Computed values

formula  space group  case  method  Pb-O bond length (4 nearest O atoms) [Å]  k_stretch(Pb–O) for the 4 nearest O atoms [eV/Å²]  Pb–O distance (5th nearest O atom) [Å]  k_stretch(Pb–O) for the 5th nearest O [eV/Å²]
ZnInGaO4  R3m, no. 160  Pb-for-Zn substitution, ordered approximant, net defect charge +2 e  r²SCAN  2.08  12.2  2.37  1.6